Calculations on Cu2MnSiS3Se (Cm) with PBEsol+DMFT yield a computed band gap of 2.0 eV.

With r2SCAN, we obtain for SnC (P6_3mc) (+1.6% uniaxial strain along [11-20], other dimensions held) a mean distance to the nearest neighbour of 2.193 Å, a shortest distance from Sn to its first shell of neighbours of 2.192 Å and a longest distance from Sn to its first shell of neighbours of 2.202 Å.

Calculations on CrHfF6 (I4/mmm) (at 9 GPa) with PBEsol yield a lattice constant a of 5.503 Å, a lattice constant c of 8.129 Å, a density of 4.647 g/cm³, a mean distance to the nearest neighbour of 1.935 Å, a shortest distance from Cr to its first shell of neighbours of 1.929 Å and a longest distance from Cr to its first shell of neighbours of 1.929 Å.

Calculations on HfSeTe (C2) with r2SCAN+D3(BJ) yield a formation energy of -1.1 eV per atom.

With PBEsol, we obtain for MgGa2SSe3 (P1) (-1% uniaxial strain along [001]) a volume of 24 Å³ per atom.

Calculations on Y5S6 (C2/m) (+2.25% shear strain between [010] and [001]) with PBEsol yield a density of states within about 0.4 eV of the Fermi level of 0.346 states/eV per atom, an energy relative to the unstrained cell of 1.707 meV/atom and a shear stress of 1.115 GPa.

Calculations on Ti2TaMoGe2 (Pmc2_1) (on the lattice of Hf2TaMoGe2) with PBEsol yield a density of states within about 0.4 eV of the Fermi level of 0.450 states/eV per atom.

With PBEsol+D3(BJ), we obtain for CaSnSb2 (I-42d) a computed band gap of 0.2 eV.

With r2SCAN, we obtain for CoNi2Cu5 (C2/m) a density of 9.173 g/cm³, a mean distance to the nearest neighbour of 2.475 Å, a lattice constant a of 8.028 Å, a lattice constant b of 3.535 Å, a lattice constant c of 6.997 Å and a β of the conventional cell of 115.7 °.

Calculations on In2CaGe (Fm-3m) with PBEsol yield a formation energy of -0.2 eV per atom.

Calculations on ErCuO3 (R-3c) with SevenNet-0 (machine-learned potential) (remark: not the ground state; without LO-TO splitting) yield a highest zone-center phonon frequency of 563 cm⁻¹.

With r2SCAN-L, we obtain for BaScB2O6 (R-3) (-1% uniaxial strain along [1-100]) a density of states within about 0.2 eV of the Fermi level of 0.517 states/eV per atom.

Calculations on ZrMn2Pd9 (P4/mmm) (-1.2% uniaxial strain along [100]) with r2SCAN yield a density of states within about 0.4 eV of the Fermi level of 0.628 states/eV per atom, a spin polarisation near the Fermi level of -9.01 % and a largest spin moment on one atom of 4.198 μB.

Calculations on Ni4In (Imma) with PET-OMat-S (machine-learned potential) yield a bulk modulus of 161 GPa.

Calculations on Ni3Pd3InSn (Pm) (+2% biaxial strain in the (010) plane) with PBEsol yield a density of states within about 0.2 eV of the Fermi level of 0.735 states/eV per atom, an energy relative to the unstrained cell of 9.052 meV/atom and a mean in-plane stress, positive in tension of 4.988 GPa.

With WC, we obtain for CuHf (Pm-3m) a computed band gap of 0.0 eV.